DFT results

Task: estimate the r2SCAN result for phenakite-type Li2SeO4 (remark: without LO-TO splitting).
Answer: top optical phonon 917 cm⁻¹

Q: What does r2SCAN give for SrSnN2 in I-42d (remark: without LO-TO splitting)?
A: The top optical phonon is 676 cm⁻¹.

Task: estimate the r2SCAN result for Cs2Li3GaO4 in Ibam (remark: without LO-TO splitting).
Answer: top optical phonon 635 cm⁻¹

Q: What does r2SCAN give for tetragonal MgIr2O6 in P42/mnm, #136 (remark: without LO-TO splitting)?
A: The top optical phonon is 747 cm⁻¹.

Q: What does r2SCAN give for monoclinic BaLa2WO7 in P21/c, #14 (remark: without LO-TO splitting)?
A: The top optical phonon is 791 cm⁻¹.

Task: estimate the r²SCAN+U result for orthorhombic Ba2YCr3O7 in Pmmm, #47 (remark: without LO-TO splitting).
Answer: top optical phonon 628 cm⁻¹

Task: estimate the r2SCAN result for triclinic BaGa2SiS6 in P1, #1 (remark: without LO-TO splitting).
Answer: top optical phonon 539 cm⁻¹

Measurements on VO2 (low-temperature phase, P21/c) find a highest zone-centre phonon of 710 cm⁻¹ (infrared-active, E perpendicular to a_m, infrared spectroscopy).
Q: What does r²SCAN+U give for VO2 in P4/ncc (remark: without LO-TO splitting)?
A: The top optical phonon is 931 cm⁻¹.